Calculated properties

crystal, symmetry, method, result
KLiInI3, "P21/m, no. 11", r2SCAN+rVV10, volume per atom 41.1 Å³ per atom
RbAgB2Br8, "R-3, no. 148", HSE06, calculated E_g^dir 4.92 eV; calculated band gap in the presence of spin-orbit coupling 4.69 eV
Ba2CaPt7Al2, R-3m, r2SCAN, interband ε_2 at 0.5 eV 72; interband ε_2 at 0.75 eV 49; interband ε_2 at 1 eV 36; interband ε_2 at 1.25 eV 34; interband ε_2 at 1.5 eV 28; interband ε_2 at 2 eV 17
SrBi2Mo4O16, "C2/c, no. 15", r2SCAN, volume per atom 14.0 Å³ per atom